First-principles data

| Compound | Space group | Functional | Remark | top zone-centre optical mode [cm-1] |
|---|---|---|---|---|
| rhombohedral SnSi9 | R3m, #160 | PET-OMat-S (machine-learned potential) | without LO-TO splitting | 494 |